| Compound | Symmetry | System | Method | Remark | Result |
|---|---|---|---|---|---|
| NbTl2O3F | I4mm | -1.5% uniaxial strain parallel to [100] | LAK | - | hole mass (harmonic mean over directions) 1.718 m_e; energy relative to the unstrained cell 1.818 meV/atom; uniaxial stress, positive in tension -2.063 GPa |
| K2TeI6 (potassium hexaiodotellurate(IV)) | I4/m | - | LDA | - | hole mass (harmonic mean over directions) 0.927 m_e |
| C2H12Ga2N2 | P2_1/c | external pressure of 2 GPa | HSE06+D3(BJ) | doubtful | hole mass (harmonic mean over directions) 1.718 m_e |
| SnLi2GeTe4 | Cm | - | r²SCAN | doubtful: it relaxed to a cell whose proportions differ from the given one's by over 8% | hole mass (harmonic mean over directions) 0.485 m_e |
| In2S3 (diindium trisulfide) | Cc | -1.5% uniaxial strain parallel to [010] | mBEEF | - | hole mass (harmonic mean over directions) 1.241 m_e |
| Al2Ga4P3As3 | Pm | +2.4% uniaxial strain parallel to [100] | r2SCAN+D3(BJ) | - | hole mass (harmonic mean over directions) 0.208 m_e |
| K3SiH7 | P4/mbm | - | PBEsol | - | hole mass (harmonic mean over directions) 1.822 m_e |
| Zn3SeTe2 | C222 | +1.5% (001) biaxial strain, out-of-plane dimension fixed | PBEsol | doubtful | hole mass (harmonic mean over directions) 0.335 m_e |
| K2CeAg2S4 | C2/m | - | PBEsol | doubtful | hole mass (harmonic mean over directions) 1.073 m_e |
| MgPb2Se3 | Immm | - | EV93 | - | hole mass (harmonic mean over directions) 0.236 m_e |
| LaYO3 (lanthanum yttriate) | Imma | - | PBEsol | - | hole mass (harmonic mean over directions) 1.031 m_e |
| ordered CdSe0.75Te0.25 | Cm | - | mBJ | - | hole mass (harmonic mean over directions) 0.445 m_e |
| ZnAs2Te | R3m | +1% biaxial strain in the (0001) plane, other dimensions held | rev-vdW-DF2 | - | hole mass (harmonic mean over directions) 0.244 m_e; energy relative to the unstrained cell 1.744 meV/atom; mean in-plane stress, positive in tension 1.158 GPa |
| NaBiTi2O6 (BNT) | C2/m | - | r²SCAN | doubtful | hole mass (harmonic mean over directions) 1.577 m_e |
| Ca2PdH4 | I4/mmm | - | PBEsol | - | hole mass (harmonic mean over directions) 0.891 m_e; shear modulus (Hill average) 32.50 GPa; Young's modulus (Hill average) 80.80 GPa; elastic constant C11 104.8 GPa; elastic constant C12 21.48 GPa |
| C4H9N5 | C2/c | -1.5% (001) biaxial strain, out-of-plane dimension fixed | rVV10 | doubtful | hole mass (harmonic mean over directions) 3.632 m_e |